Calculated properties

## Pt5Sn [Cmmm]
GGA-PBE results
shear modulus of elasticity: 41.1 GPa
modulus of elasticity in tension: 116 GPa

## TaVO5 [Pnma]
r2SCAN+U results
bulk modulus: 124 GPa

## LaGd4N5 [R-3m]
r²SCAN results
bulk modulus: 152 GPa

## AlRuO4 [I41md]
r2SCAN+rVV10 results
average volume per atom: 9.7 Å3/atom

## Li2Cu2O3 [C2/c]
r²SCAN results
largest local moment: 0.59 μB
spontaneous magnetization: 0.00 T
magnetic energy difference ΔE = E_other − EFM (lowest-energy other order): -26 meV per magnetic atom

## B2 CsI
PBEsol's bands and phonons, by Fröhlich's formula results
larger of the electron and hole Fröhlich coupling constants: 6.6

## CsCr5Se8 [C2/m]
r²SCAN results
theoretical density: 5.36 g/cm^3
crystal binding energy relative to isolated atoms: 3.67 eV atom⁻¹

## CuAu3S2 [R-3m]
DD-r2SCANH with spin-orbit coupling results
computed band gap Eg: 2.61 eV

## TlWCl6 [Cm]
r²SCAN results
largest local moment: 0.57 μB
spontaneous magnetization: 0.00 T

## MnFeSiO4 [Cmc2_1]
HSE results
net spin moment: 0.00 μB/atom

## ZrCuSn [Pnma]
r²SCAN results
theoretical density: 8.12 g/cm^3
signed distance to the hull of all other phases (positive above): -28 meV/atom
crystal binding energy relative to isolated atoms: 4.71 eV atom⁻¹
DOS at EF: 0.38 per eV per atom

## BaFe2Sb2 [I4/mmm]
r2SCAN+rVV10 results
theoretical density: 6.43 g/cm^3
crystal binding energy relative to isolated atoms: 3.93 eV atom⁻¹
DOS at EF: 0.088 per eV per atom